DFT results

With DFT-LDA, we obtain for Ti<sub>3</sub>Co<sub>2</sub>Cu (No. 123) ((001)-plane biaxial strain: +1.5%) a magnetic moment per atom of 0.00 μ_B/atom.
Calculations on NbVF<sub>6</sub> (No. 139) with r2SCAN meta-GGA yield a cell volume per atom of 16.2 A^3/atom.
With WC, we obtain for RbMoTeO<sub>6</sub> (No. 149) a density of states within about 0.2 eV of the Fermi energy of 0.208 states/eV per atom.
Calculations on SrSn2Te3 (P-3m1) (on the lattice of CaSn2Te3) with HSE06 hybrid DFT yield a calculated band gap of 0.96 eV.
Calculations on PdCd<sub>3</sub> (No. 69) with WC yield a density of states within about 0.4 eV of the Fermi energy of 0.296 states/eV per atom.
Calculations on ScHfV<sub>2</sub>P<sub>2</sub> (No. 107) with PET-OMAD-S (machine-learned potential) yield an elastic tensor component C<sub>44</sub> of 101.4 GPa, a Poisson's ratio (Hill) of 0.295, a polycrystalline P-wave velocity of 5.990 km s⁻¹, a transverse elastic wave velocity in the polycrystal of 3.229 km s⁻¹ and a Debye temperature derived from elastic moduli of 437.8 K.
With PET-OMAD-S (machine-learned potential), we obtain for In2Al2PSb3 (P-4m2) a cell volume per atom of 29.4 A^3/atom.
Calculations on TiNb<sub>2</sub>Si<sub>2</sub>C<sub>5</sub> (No. 160) with DFT-LDA (remark: doubtful: it includes the strain energy of another functional's geometry) yield a formation energy per atom of 0.08 eV/atom.
Calculations on LaSn<sub>2</sub>Sb (No. 123) with r2SCAN meta-GGA yield a cell volume per atom of 28.0 A^3/atom.
With r2SCAN meta-GGA, we obtain for K<sub>2</sub>RbYI<sub>6</sub> (No. 146) a calculated band gap of 4.05 eV.
With PBEsol+SOC, we obtain for Co3N (P6322) a magnetic moment per atom of 0.61 μ_B/atom.
Calculations on Na<sub>2</sub>Mg<sub>2</sub>SbAs (No. 129) (m/n superlattice, m = 2, n = 2) with DFT-LDA (remark: doubtful: it includes the strain energy of another functional's geometry) yield a formation energy per atom of -0.57 eV/atom.